wurtzite GaN doped with 8.33% Gd on the cation sites, (0001) thin film under -1% biaxial strain, one quasirandom Ga$_{44}$Gd$_4$N$_{48}$ supercell, monodomain state by r²SCAN (remark: not checked against measurements) => piezoelectric constant e33 0.81 C/m², piezoelectric constant e31 -0.54 C/m², piezoelectric constant e15 -0.35 C/m², piezoelectric constant e31,f of a clamped film -0.80 C/m²
wurtzite GaN alloyed with Ca and Zr at 16.7% and 16.7% of the cation sites, respectively, stress-free, Ga$_{32}$Ca$_8$Zr$_8$N$_{48}$ SQS supercell, one configuration, monodomain by r2SCAN+rVV10 (remark: not checked against measurements) => piezoelectric constant e33 1.50 C/m², piezoelectric constant e31 -0.61 C/m², piezoelectric constant e15 -0.31 C/m², piezoelectric constant e31,f of a clamped film -1.40 C/m²
Pca2₁ Hf$_{0.5}$Zr$_{0.5}$O$_2$ with Lu on 3.12% and Ta on 3.12% of the cation sites, σ = 0, Hf$_{15}$Zr$_{15}$LuTaO$_{64}$ SQS (one configuration), monodomain, direction 1 = longest axis, direction 3 = +P defined from the fluorite structure by HSE (remark: not checked against measurements) => piezoelectric constant e33 -1.36 C/m², piezoelectric constant e31 -2.05 C/m², piezoelectric constant e32 -1.59 C/m², piezoelectric constant e15 -0.33 C/m², piezoelectric constant e24 0.59 C/m²
Pca2₁ Hf$_{0.5}$Zr$_{0.5}$O$_2$ with 3.12% Cd on cation sites, compensated by vacancies on 1.56% of O sites, σ = 0, Zr$_{16}$Hf$_{15}$CdO$_{63}$ SQS (one configuration), monodomain, direction 1 = longest axis, direction 3 = +P defined from the fluorite structure by HSE (remark: not checked against measurements) => piezoelectric constant e33 -1.14 C/m², piezoelectric constant e31 -1.67 C/m², piezoelectric constant e32 -1.52 C/m², piezoelectric constant e15 -0.25 C/m², piezoelectric constant e24 0.55 C/m²
wurtzite GaN with charge-compensating vacancies on 2.08% of cation sites and 2.08% of N sites, unstrained single-domain Ga$_{47}$N$_{47}$ supercell by r²SCAN (remark: not checked against measurements) => piezoelectric constant e33 0.70 C/m², piezoelectric constant e31 -0.46 C/m², piezoelectric constant e15 -0.28 C/m², piezoelectric constant e31,f of a clamped film -0.63 C/m²
wurtzite ZnO doped with 58.3% Mg on the cation sites, stress-free, Mg$_{28}$Zn$_{20}$O$_{48}$ SQS supercell, one configuration, monodomain by GGA-PBEsol (remark: not checked against measurements) => piezoelectric constant e33 1.54 C/m², piezoelectric constant e31 -0.65 C/m², piezoelectric constant e15 -0.44 C/m², piezoelectric constant e31,f of a clamped film -1.57 C/m²
wurtzite Al$_{0.75}$Sc$_{0.25}$N doped with 16.7% La on the cation sites, (0001) thin film under 0% biaxial strain, one quasirandom Al$_{28}$Sc$_{12}$La$_8$N$_{48}$ supercell, monodomain state by r²SCAN (remark: not checked against measurements) => piezoelectric constant e33 1.93 C/m², piezoelectric constant e31 -0.63 C/m², piezoelectric constant e15 -0.53 C/m², piezoelectric constant e31,f of a clamped film -1.64 C/m²
polar orthorhombic (Pca21) HfO2 with Zr on 25% of the cation sites, stress-free, one quasi-random Hf24Zr8O64 cell, single domain, axis 1 the long one and 3 along the polarization as counted from fluorite by HSE (remark: not checked against measurements) => piezoelectric constant e33 -1.32 C/m², piezoelectric constant e31 -1.87 C/m², piezoelectric constant e32 -1.49 C/m², piezoelectric constant e15 -0.31 C/m², piezoelectric constant e24 0.57 C/m²